Computed values

formula	system	functional	silicon–hydrogen separation along the bond to the leaving group [angstrom]	absolute value of the imaginary frequency [cm^-1]
second transition state in the aqueous oxidation of the Si-H bond of Si(GeH3)(OH)2-H (a cluster model of SiGe) by H2O2	3 further explicit waters, etchant at 1 mol/L, multistep oxidation; at this point: H-O forms, Si-H breaks, O-O breaks and H transfer	B3LYP-D4/C-PCM	1.589	597